Crystal; Case; Method; Remark; Result
amorphous Al2O3 with 7.2 OH per nm²; "reaction O-[C3H9Si]* + HfCl4 → O-HfCl3* + [C3H9Si]Cl at a full inhibitor layer of (dimethylamino)trimethylsilane (bound by SiMe3(NMe2) + H* → SiC3H9* + C2H7N; 2.7 per nm²), less one molecule per cell,, 1.11 nm² cell, gas at 10 Pa"; transition-state theory on ωB97M-V//r²SCAN+rVV10; "not checked against measurements; one patch of a glass that a learned potential made; the slab has a lower form; with estimated vibrations"; log10[k(250 °C)/s⁻¹] for the adsorbed precursor state reacting -3.4
amorphous HfO2 with 6.7 OH/nm²; "reaction O-[C3H9Si]* + HfCl4 → O-HfCl3* + [C3H9Si]Cl at a full inhibitor layer of (dimethylamino)trimethylsilane (bound by SiMe3(NMe2) + H* → SiC3H9* + C2H7N; 2.5 per nm²), less one molecule per cell,, 1.19 nm² cell, gas at 10 Pa"; transition-state theory on HSE06-D3(BJ)//r²SCAN+rVV10; "not checked against measurements; one patch of a glass that a learned potential made; with estimated vibrations"; log10[k(250 °C)/s⁻¹] for the adsorbed precursor state reacting -10.8
amorphous SiO2 with 4.1 OH/nm²; "reaction O-H* + HfCpCl3 → O-Hf(C5H5)Cl2* + HCl (HfCpCl3 = trichloro(cyclopentadienyl)hafnium) at a full inhibitor layer of (dimethylamino)trimethylsilane (bound by SiMe3(NMe2) + H* → SiC3H9* + C2H7N; 2.8 per nm²), 1.45 nm² cell, gas at 10 Pa"; transition-state theory on optB88-vdW//r²SCAN+rVV10; "not checked against measurements; one patch of a glass that a learned potential made; the slab has a lower form; with estimated vibrations"; log10[k(250 °C)/s⁻¹] for the adsorbed precursor state reacting -8.2
clean TiN(100) surface; "reaction [CH3O]* + Ru(EtCp)(dmpd) → dmpd* + [CH3O]Ru(EtCp) (Ru(EtCp)(dmpd) = (2,4-dimethylpentadienyl)(ethylcyclopentadienyl)ruthenium) at a full inhibitor layer of trimethoxy(propyl)silane (bound by Si(nPr)(OMe)3 → SiC5H13O2* + CH3O*; 1.7 per nm²), 1.78 nm² cell, gas at 10 Pa"; transition-state theory on optB88-vdW//r²SCAN+rVV10; "not checked against measurements; from a constrained structure, not a true saddle; its electronic state is in doubt; with estimated vibrations"; log10[k(250 °C)/s⁻¹] for the adsorbed precursor state reacting -35.6
amorphous TiO2 with 4.1 OH/nm²; "reaction MoCl5 → MoCl4* + Cl* at a full inhibitor layer of bis(dimethylamino)dimethylsilane (bound by SiMe2(NMe2)2 + H* → SiC4H12N* + C2H7N; 2.0 per nm²), less one molecule per cell,, 1.46 nm² cell, gas at 10 Pa"; transition-state theory on rev-vdW-DF2//r²SCAN+rVV10; "not checked against measurements; from a constrained structure, not a true saddle; one patch of a glass that a learned potential made; with estimated vibrations"; log10[k(400 °C)/s⁻¹] for the adsorbed precursor state reacting 8.9
amorphous Si3N4 with 4.3 NH2 and 4.3 NH per 100 Å² of surface; "reaction N-H* + HfCp(NMe2)3 → N-Hf(C5H5)(NMe2)2* + HNMe2 (HfCp(NMe2)3 = (cyclopentadienyl)tris(dimethylamido)hafnium) at a full inhibitor layer of benzenethiol (bound by PhSH + NH2* → C6H5S* + NH3; 3.4 per nm²), 1.16 nm² cell, gas at 10 Pa"; transition-state theory on rev-vdW-DF2//r²SCAN+rVV10; "not checked against measurements; from a constrained structure, not a true saddle; its edge-sharing tetrahedra may be unusually reactive; one patch of a glass that a learned potential made; the slab has a lower form; with estimated vibrations"; log10[k(250 °C)/s⁻¹] for the adsorbed precursor state reacting -58.5
hydroxylated monoclinic ZrO2(-111), with 4.5 bridging OH per nm²; reaction O-H* + HfCpCl3 → O-Hf(C5H5)Cl2* + HCl (HfCpCl3 = trichloro(cyclopentadienyl)hafnium), 1.33 nm² cell, gas at 10 Pa; transition-state theory on ωB97M-V//r²SCAN+rVV10; "r2SCAN+rVV10 missed its lab check on sticking probabilities; a higher saddle may lie on the way; an unconfirmed saddle; an upper limit; includes a rearrangement of the surface; with estimated vibrations"; log10[k(250 °C)/s⁻¹] for the adsorbed precursor state reacting -3.7
W(110) (clean surface); "reaction [S]* + TaCl5 → Cl* + [S]TaCl4* at a full inhibitor layer of butanethiol (bound by BuSH → C4H9* + S* + ½ H2; 2.7 per nm²), 1.48 nm² cell, gas at 10 Pa"; transition-state theory on optB88-vdW//r²SCAN+rVV10; "not checked against measurements; an unconfirmed saddle; with estimated vibrations"; log10[k(400 °C)/s⁻¹] for the adsorbed precursor state reacting 5.4
Cu(111) (clean surface); "reaction HfCl4 → HfCl3* + Cl* at a full inhibitor layer of CF3COOH (bound by CF3COOH → C2O2F3* + ½ H2; 6.1 per nm²), 1.48 nm² cell, gas at 10 Pa"; transition-state theory on optB88-vdW//r²SCAN+rVV10; "not checked against measurements; the inhibitors move aside, over an unknown barrier; the top may be a constrained point on the way into the layer; with estimated vibrations"; log10[k(250 °C)/s⁻¹] for the adsorbed precursor state reacting -6.8
a-MoO3 with 4.1 OH/nm² (Mo native oxide model); "reaction EtOH → OEt* + H* (by O-H scission; EtOH = ethanol), 1.46 nm² cell, gas at 10 Pa"; transition-state theory on HSE06-D3(BJ)//r²SCAN+rVV10; "r2SCAN+rVV10 missed its lab check on sticking probabilities; a lower path may exist; one patch of a glass that a learned potential made; with estimated vibrations"; log10[k(250 °C)/s⁻¹] for the adsorbed precursor state reacting 1.5
bare Mo(110); "reaction [C2H3O]* + Hf(NMe2)4 → NMe2* + [C2H3O]Hf(NMe2)3* (Hf(NMe2)4 = tetrakis(dimethylamido)hafnium) at a full inhibitor layer of acetic acid (bound by AcOH → C2H3O* + O* + ½ H2; 3.9 per nm²), 1.54 nm² cell, gas at 10 Pa"; transition-state theory on optB88-vdW//r²SCAN+rVV10; "not checked against measurements; with estimated vibrations"; log10[k(250 °C)/s⁻¹] for the adsorbed precursor state reacting 0.9
amorphous WO3 with 4.1 OH per nm² (a model of tungsten's native oxide); reaction Ru(EtCp)2 → Ru(EtCp)* + EtCp* (Ru(EtCp)2 = bis(ethylcyclopentadienyl)ruthenium), 1.46 nm² cell, gas at 10 Pa; transition-state theory on rev-vdW-DF2//r²SCAN+rVV10; "this method missed its lab check on sticking probabilities; a higher saddle may lie on the way; one patch of a glass that a learned potential made; the saddle covers only part of the step; with estimated vibrations"; log10[k(250 °C)/s⁻¹] for the adsorbed precursor state reacting -12.7